Simulation summary

Crystal & Space group & Case & Method & Remark & Result \\
\hline
Al(hfac)I2 adsorbed on Al-terminated θ-CuAl2(001) & - & hfac: hexafluoroacetylacetonate & rev-vdW-DF2 & this method missed its lab check on binding energies; an adsorbate has partly split; some starts fell apart, so it may be short-lived & Gibbs free energy change on adsorption (harmonic) at 200 °C and 10 Pa -1.51 eV; Gibbs free energy change on adsorption (harmonic) at 300 °C and 10 Pa -1.20 eV; Gibbs free energy change on adsorption (harmonic) at 400 °C and 10 Pa -0.90 eV \\
a 5-atom Al cluster on α-cristobalite SiO2(101) with 4.9 single silanols per nm² & - & lowest heaped or upright form & r2SCAN+rVV10 & - & shortest Al-Al distance in the cluster 2.45 Å; shortest distance to a surface O atom 1.92 Å; Q$_{Bader}$ of the cluster 0.28 e; net Hirshfeld spin moment of the cluster 0.9 Bohr magnetons; adhesion energy relative to the free cluster frozen in its supported geometry (positive = bound) 1.41 eV \\
(001)Si/Si$_4$O$_5$N$_2$ structure & - & Si atom (bonded to 3 O at 1.62 to 1.68 Å and 1 N at 1.75 Å; 4.4 Å from the defect's centre; 2.8 Å into the amorphous Si4O5N2 from the interface) at interstitial H (charge +1; 4.9 Å into the amorphous Si4O5N2 from the interface) in a stack & PBEsol ΔSCF on HSE06 geometries & atoms' shifts narrowly missed their lab check; one small model of the interface; the frozen core made Si's shifts 12% too large in test molecules; includes this model's interface dipole & Si 2p BE shift (zero at the mean line inside defect-free Si) 4.25 eV; ΔE$_{init}$(Si 2p) relative to the mean binding energy inside the defect-free Si 2.46 eV; final-state relaxation part of the Si 2p chemical shift vs. the average line inside defect-free silicon 1.79 eV \\
MoOCl$_4$ on H-precovered Mo(110) (10.7 H/nm²) & - & simulation cell of 1.12 nm² in the surface plane & rev-vdW-DF2 & an adsorbed state may be short-lived; it may split as it lands & minimum Mo(ads)-Mo(surf) bond distance 2.54 Å; d$_{min}$(Cl–Mo), adsorbate Cl to surface Mo 2.56 Å; d$_{min}$(O–Mo), adsorbate O to surface Mo 2.07 Å; r$_{max}$(Mo–Cl), adsorbate-internal bonds 2.54 Å; intramolecular Mo–O bond length of the adsorbed species 2.15 Å \\
α-Al$_2$O$_3$ & - & Bi atom occupying an Al lattice site, charge q = 0, n$_{def}$ = 1×10²⁰ cm⁻³ & r2SCAN + T-matrix and Boltzmann transport & this method missed its lab check & average defect scattering rate of 2 THz phonons from the force-constant difference alone 0.72 ns⁻¹; average defect scattering rate of 3 THz phonons from the force-constant difference alone 3.9 ns⁻¹; average defect scattering rate of 4 THz phonons from the force-constant difference alone 14 ns⁻¹; average defect scattering rate of 6 THz phonons from the force-constant difference alone 150 ns⁻¹; average defect scattering rate of 8 THz phonons from the force-constant difference alone 180 ns⁻¹; average defect scattering rate of 12 THz phonons from the force-constant difference alone 200 ns⁻¹ \\
HfO$_2$ in non-crystalline form & - & reaction Hf-O + H2 → Hf-H + H-O of one molecule with one Hf-O bond, at one 2.17 Å bond picked as typical, with the attacked Hf bonded to 7 O, and the leaving O to 4 Hf at angles of 101°, 106° and 130° to the bond, before the molecule comes & r2SCAN+rVV10 & a learned potential made the glass & Bader effective charge of the Hf being attacked 2.66 e; leaving O Bader charge -1.31 e \\
InGaZnO$_4$ in non-crystalline form & - & reaction In-O + H2O → In-OH + H-O of one molecule with one In-O bond, at one 2.13 Å bond picked for a low transition state, with the attacked In bonded to 5 O, and the leaving O to 1 Ga and 2 In at angles of 94° and 120° to the bond, with the molecule beside it, before it reacts & r2SCAN+rVV10 & a learned potential made the glass; other bonds change too & Bader effective charge of the In being attacked 1.91 e; leaving O Bader charge -1.30 e; Bader effective charge of the O atom originating from the molecule -1.32 e; QTAIM charge of the transferred H atom 0.66 e \\
O$_2$ adsorbed on the Co/Si-terminated CoSi(100) surface & - & - & rev-vdW-DF2 & some starts fell apart, so it may be short-lived & ΔZPE_ads 0.05 eV; total net Bader charge summed over the adsorbate atoms -1.23 e; change in work function due to adsorption of one adsorbate per 1.17 nm² 0.49 eV; highest harmonic vibrational frequency of the adsorbate 659 cm^-1 \\
SiO2 on Si(001) (model 2) & - & Si atom (bonded to 1 O at 1.68 Å and 3 Si at 2.34 to 2.40 Å; 2.0 Å from the defect's centre; 2.7 Å into the Si from the interface) at a regular Si-Si bond with added Cl (charge +1; 1.5 Å into the Si from the interface) in a stack & HSE06 ΔSCF & atoms' shifts narrowly missed their lab check; one small model of the interface; the named bond stays whole, and another breaks; the frozen core made Si's shifts 12% too large in test molecules & Si 2p BE shift (zero at the mean line inside defect-free Si) 1.60 eV \\
atomic C coadsorbed with 6.0 preadsorbed CO per nm² on Rh(111) & - & simulation cell of 1.01 nm² in the surface plane & RPBE//rev-vdW-DF2 & the same calculation in rev-vdW-DF2 missed its lab check on clean surfaces & formation energy ΔE$_f$ with respect to gaseous CH$_4$ and H$_2$ 2.05 eV; ΔE$_{ads}$ relative to the clean surface (positive = weaker adsorption) 0.29 eV \\
the reaction RuO4* → RuO3* + O* on Ru(10-11) & - & - & RPBE//rev-vdW-DF2 & it probably has a faster way to split & forward barrier E$_a$,fwd, referenced to the adsorbed reactant 0.06 eV; TS energy vs. gas-phase reactant -4.31 eV \\
bare W(110) & - & 1,2,4-triazole adsorbed, 1.13 nm² cell & transition-state theory on r2SCAN+rVV10 & - & Arrhenius desorption activation energy of the intact molecule at 250 °C 2.57 eV; log10 of the prefactor of molecular desorption in s⁻¹ at 250 °C 18.7; 150 °C rate constant for desorption as the intact molecule, as log10(k/s⁻¹) -11.9; 250 °C rate constant for desorption as the intact molecule, as log10(k/s⁻¹) -6.0; 350 °C rate constant for desorption as the intact molecule, as log10(k/s⁻¹) -2.1; 450 °C rate constant for desorption as the intact molecule, as log10(k/s⁻¹) 0.8 \\
α-Si$_3$N$_4$ & - & interstitial Au atom & r2SCAN with HSE06 band edges & a lower state may be missing; spin-orbit coupling matters here, and is left out; less sure for a partly filled d or f shell; the host's gap may be too narrow & donor level (+/0) above E$_v$ 3.56 eV; donor level (+/0) below E$_c$ 2.57 eV; acceptor level (0/−) above E$_v$ 3.87 eV; acceptor level (0/−) below E$_c$ 2.26 eV \\
gas-phase oxidative addition Ir(EtCp) + H2O → IrH(EtCp)(OH) & - & - & transition-state theory with Eckart tunneling on ωB97M-V//ωB97X-D3(BJ) & this method missed its lab check on rates; needs a change of spin, so may be far slower; overstated, as the saddle lies below the reactants; may be far slower at low pressure; strong spin-orbit coupling is left out & common logarithm of the limiting high-pressure reaction probability per collision via the singlet route at 100 °C 0.0; common logarithm of the limiting high-pressure reaction probability per collision via the singlet route at 200 °C -0.2; common logarithm of the limiting high-pressure reaction probability per collision via the singlet route at 300 °C -0.8; common logarithm of the limiting high-pressure reaction probability per collision via the singlet route at 400 °C -1.3 \\
wurtzite GaN & P63mc & Ge on Ga's site next to interstitial F, in its lowest form at each charge & DFT (r2SCAN) & not checked against measurements & algebraically smallest eigenvalue of P$_{ij}$, the elastic dipole tensor, in the 0 charge state (positive if the crystal expands) 8.2 eV; middle principal value of the elastic dipole tensor P$_{ij}$ at q = 0 (positive = expands the crystal) 8.3 eV; largest eigenvalue of the defect force-dipole tensor at charge 0 (positive when the defect expands the lattice) 8.8 eV \\
electron ionization of gaseous Hf(NH$_2$)$_4$ with neutral loss of Hf(NH$_2$)$_3$ to leave NH$_2$⁺ and 2 free electrons & - & - & B2GP-PLYP-D3(BJ)//ωB97X-D3(BJ) & not checked against measurements & E$_{th}$ (thermochemical, 0 K) 15.67 eV \\
amorphous In-Ga-Zn oxide (In:Ga:Zn = 2:3:1) & - & In atom (bonded to 5 O; 2.76 Å from the defect) at interstitial H (charge -1; as a hydroxyl; nearest metals Ga at 2.5 Å, Ga at 2.7 Å, In at 2.8 Å, In at 3.0 Å and Ga at 3.2 Å) & LAK on r2SCAN geometries & such values missed their lab check, which had only other elements; a learned potential made the glass; it may ionize in a larger cell; metals trap two of the electrons, and in HSE06 such forms are almost never as stable as charge +1; the sign means little, as η is near 1 & ¹¹⁵In NMR quadrupolar coupling parameter C_Q -93 MHz \\
(100) face of germanium in the 2×1 reconstruction, with each dimer passivated by one OH and one H and OH confined to one side of the row & - & etch step (*Ge)2(*GeH)Ge(OH) + HCl(g) → (*Ge)2(*GeH)GeCl + H2O(g) (HCl replacing OH), at the Ge that starts bonded to O at 1.80, Ge at 2.44, Ge at 2.45 and Ge at 2.52 Å, whose 1.80 Å bond breaks, 1.28 nm² cell & r2SCAN+rVV10 & the saddle covers only a later part of the step & Δμ$_⊥$ per cell (initial surface → TS, outward positive) 0.01 e Å; Hirshfeld atomic charge q(Ge) of the reacting atom at the TS 0.17 e; Hirshfeld atomic charge q(O) of the reacting atom at the TS -0.23 e; Hirshfeld atomic charge q(Cl) of the reacting atom at the TS -0.20 e; Hirshfeld atomic charge q(H) of the reacting atom at the TS 0.14 e \\
missing oxygen atom in the amorphous Ga$_2$O$_3$ network & - & 180-atom cell, configuration 4 & r2SCAN + transition-state theory & a learned potential made the glass; not checked against measurements; corrected for the glass's own relaxation; a lower path may be missing & log10 of the defect diffusion coefficient in cm²/s at 100 °C, with the Fermi level at the CBM and trapping at charge 0 -25.0; log10 of the defect diffusion coefficient in cm²/s at 200 °C, with the Fermi level at the CBM and trapping at charge 0 -19.9; log10 of the defect diffusion coefficient in cm²/s at 300 °C, with the Fermi level at the CBM and trapping at charge 0 -16.7; log10 of the defect diffusion coefficient in cm²/s at 400 °C, with the Fermi level at the CBM and trapping at charge 0 -14.4 \\
the reaction ScCl3* → ScCl2* + Cl* on Al/Sc-terminated Al3Sc(111) precovered with 10.3 Sc per nm² & - & 1.16 nm² cell & harmonic transition-state theory on rev-vdW-DF2 & this method missed its lab check on clean surfaces' barriers; it may split as it lands; may be too fast, as any rise to the separated fragments isn't counted & log10(k$_f$/s⁻¹) at 200 °C 8.3; log10(k$_f$/s⁻¹) at 300 °C 9.1; log10(k$_f$/s⁻¹) at 400 °C 9.6 \\
monoclinic ZrO$_2$ & P2$_1$/c & Ge atom occupying a Zr lattice site next to an O interstitial, charge +2, on the O site with 3 Zr at 2.05 to 2.16 Å, atom: Zr with 8 O at 2.06 to 2.34 Å, 2.3 Å from the defect & r2SCAN ΔSCF & such values missed their lab check, which had only other elements & Zr 3d binding energy shift with respect to the pristine bulk 0.53 eV; initial-state contribution to the Zr 3d core-level shift relative to the perfect crystal 0.60 eV; ΔE$_B$(Zr 3d) due to final-state effects (vs. the pristine host) -0.07 eV \\
dissociative electron attachment to gas-phase SnHI$_2$ yielding H⁻ and SnI$_2$ & - & - & B2GP-PLYP-D3(BJ)//ωB97X-D3(BJ) & not checked against measurements & E$_{th}$ (thermochemical, 0 K) 0.55 eV \\
HfSiO$_4$ in non-crystalline form & - & reaction Hf-O + NH3 → Hf-NH2 + H-O of one molecule with one Hf-O bond, representative scissile bond of 2.16 Å, attacked Hf center 7-fold coordinated by O, departing O 3-fold by Hf, angled 90° and 147° from that bond & PBE0-D3(BJ) on r2SCAN+rVV10 geometries & a learned potential made the glass; the attacked bond doesn't fully break & calculated gamma-point energy gap of the simulation cell at the TS geometry 6.06 eV; calculated HOMO–LUMO gap of the product cell at Γ 6.73 eV \\
reaction CO* → C* + O* on Ni/Si-terminated NiSi(010) (axes b < a < c) & - & - & optB88-vdW//rev-vdW-DF2 & the same calculation in rev-vdW-DF2 missed its lab check & forward barrier E$_a$,fwd, referenced to the adsorbed reactant 1.17 eV; TS energy vs. gas-phase reactant -0.03 eV \\